First-principles data

Crystal	Space group	Case	Functional	Remark	Result
BiSeBr	P3m1	sheet, 1 layer	LDA	-	m$_h$* (harmonic average over directions) 0.832 m0
NbO	No. 221	-	AM05	-	density of states N(E) averaged over approximately E$_F$ ± 0.4 eV 0.414 states/eV per atom
(100) Pu$_2$Pd$_2$In surface	No. 127	3.7 Å film	PBEsol+SOC	not the ground state	work function 3.08 eV
Fr2ThI6	P-3m1, No. 164	-	TASK	doubtful	m$_h$* (harmonic average over directions) 1.409 m0
Ta$_2$Ni$_5$	No. 15	-	TM	-	density of states N(E) averaged over approximately E$_F$ ± 0.4 eV 0.851 states/eV per atom
PtPd6Ag2	C2/m	(100) surface, 12.4 Å film	PBEsol	-	work function 4.85 eV
Sr$_2$Sn$_3$O$_8$	No. 12	-	SevenNet-l3i5 (machine-learned potential)	-	Hill-averaged shear modulus G$_H$ 41.20 GPa; E$_{Hill}$ 108.8 GPa; ν$_H$ 0.321; polycrystalline longitudinal sound velocity 5.361 km s⁻¹; isotropic aggregate V$_S$ 2.755 km s⁻¹; θ$_D$ from the mean sound velocity 368.3 K
BaFeSi$_3$	No. 107	neutral Fe vacancy (V$_{\mathrm{Fe}}$), 25-atom cell	TPSS	-	density of states N(E) averaged over approximately E$_F$ ± 0.4 eV 0.569 states/eV per atom